Computed values

Task: estimate the PBEsol result for antiperovskite Sc3InN (-3% uniaxial deformation along [111], cell otherwise fixed).
Answer: electronic DOS in a window of about ±0.2 eV centered on the Fermi energy 0.441 states/eV per atom, strain energy 11.81 meV atom⁻¹ and longitudinal stress in uniaxial tension (+) or compression (−) -7.583 GPa